Simulation summary

V₃Fe₄Ga (space group Pmmm) by MACE-MPA-0 (machine-learned potential) (remark: without LO-TO splitting) → top optical phonon 293 cm-1
Zr₃Co₂Ga₃ (space group P-62m) by PET-OMat-S (machine-learned potential) → volume 16.9 Å³/atom
AgZnGaS₃ (space group Cm) by hybrid DFT (HSE06) → mean electron mass 0.20 m_e
Cd4Se3Te (space group Cm), +1.2% biaxial strain in the (100) plane by DFT (r2SCAN) → hole mass (harmonic mean over directions) 0.260 m_e, energy relative to the unstrained cell 1.830 meV/atom, mean in-plane stress, positive in tension 0.931 GPa